First-principles data

Compound; Symmetry; Method; ε′(633 nm); Optical dielectric constant (imaginary part, 633 nm)
Pt6La2Si; P-3m1; r2SCAN; 5.6; 25
Ir3RhSc4; I4/mmm; r2SCAN; -9.0; 11
CrCu3S4; P-43m; r2SCAN; 9.0; 4.4
NbTi3N; C2/m; r2SCAN; -1.9; 23
BiSnGa2; P2_1/m; r2SCAN+rVV10; -34; 15
Ta3LaBa4O12; Im-3m; r2SCAN; 1.0; 0.62
Al4AuY; Cmcm; r2SCAN; -1.4; 32
Ir4BaGe6; Fmm2; r2SCAN; 20; 16
BaPtGe; P213; r2SCAN; 5.4; 13
cubic GeSe; -; r2SCAN; 20; 69
BaSrPtGe; R3m; r2SCAN+rVV10; -5.0; 7.3
SnInY4C2; P-6m2; r2SCAN; 0.02; 11